Calculations on the (In_Hf + Lu_Hf) complex in monoclinic HfO2 (net spin 1 μB at charge -1 and 0 μB at charge -2, in a metastable form at charge -1) with r²SCAN (remark: one charge is never the lowest (negative U); the pair isn't bound at some charges; depends on the cell's size) yield a configuration-coordinate difference ΔQ between the q = -1 and q = -2 equilibrium geometries of 0.73 amu^½ Å and a largest shift in atomic position between the relaxed -1 and -2 charge states of 0.03 Å.
Calculations on the Hg_Mg defect in MgO (net spin 1 μB at charge +1 and 0 μB at charge 0) with r²SCAN yield a configuration-coordinate difference ΔQ between the q = +1 and q = 0 equilibrium geometries of 1.08 amu^½ Å and a largest shift in atomic position between the relaxed +1 and 0 charge states of 0.10 Å.
With r²SCAN, we obtain for interstitial Cu in α-Al2O3 (space group R-3c) (net spin 2 μB at charge +3 and 1 μB at charge +2) a configuration-coordinate difference ΔQ between the q = +3 and q = +2 equilibrium geometries of 1.21 amu^½ Å and a largest shift in atomic position between the relaxed +3 and +2 charge states of 0.12 Å.
Calculations on the Pd_Ti defect in tetragonal TiSrO3 (net spin 1 μB at charge -1 and 2 μB at charge -2) with DD-r2SCAN (remark: depends on the cell's size; may include a distortion of the host itself) yield a configuration-coordinate difference ΔQ between the q = -1 and q = -2 equilibrium geometries of 2.24 amu^½ Å and a largest shift in atomic position between the relaxed -1 and -2 charge states of 0.17 Å.
With HISS, we obtain for the (Mg_Ga + v_Ga) complex in GaN (net spin 3 μB at charge -1 and 2 μB at charge -2) (remark: the spin is unsure; the pair isn't bound at some charges) a configuration-coordinate difference ΔQ between the q = -1 and q = -2 equilibrium geometries of 1.82 amu^½ Å and a largest shift in atomic position between the relaxed -1 and -2 charge states of 0.12 Å.
Calculations on the v_P defect in GaP (net spin 1 μB at charge -2 and 0 μB at charge -3) with r²SCAN (remark: one charge is never the lowest (negative U); the same atoms are lower as another defect) yield a configuration-coordinate difference ΔQ between the q = -2 and q = -3 equilibrium geometries of 4.59 amu^½ Å and a largest shift in atomic position between the relaxed -2 and -3 charge states of 0.27 Å.
With HSE06, we obtain for the Fe_Zn defect in ZnSe (net spin 5 μB at charge +1 and 4 μB at charge 0) a configuration-coordinate difference ΔQ between the q = +1 and q = 0 equilibrium geometries of 1.80 amu^½ Å and a largest shift in atomic position between the relaxed +1 and 0 charge states of 0.06 Å.
Calculations on the (Au_Si + B_Si) complex in Si (net spin 1 μB at charge +1 and 2 μB at charge 0) with HISS (remark: the spin is unsure) yield a configuration-coordinate difference ΔQ between the q = +1 and q = 0 equilibrium geometries of 1.43 amu^½ Å and a largest shift in atomic position between the relaxed +1 and 0 charge states of 0.08 Å.
With r²SCAN, we obtain for the F_i defect in α-quartz SiO2 (space group P3_221) (net spin 1 μB at charge 0 and 0 μB at charge -1) a configuration-coordinate difference ΔQ between the q = 0 and q = -1 equilibrium geometries of 3.31 amu^½ Å and a largest shift in atomic position between the relaxed 0 and -1 charge states of 0.39 Å.
With HISS, we obtain for the (Sn_Ga + v_In) complex in ZnGaInO4 (space group P2/m) (with its cations ordered, on the In site with 6 O neighbours at a mean 2.19 Å, net spin 1 μB at charge -1 and 0 μB at charge -2) (remark: the same atoms are lower as another defect) a configuration-coordinate difference ΔQ between the q = -1 and q = -2 equilibrium geometries of 3.13 amu^½ Å and a largest shift in atomic position between the relaxed -1 and -2 charge states of 0.20 Å.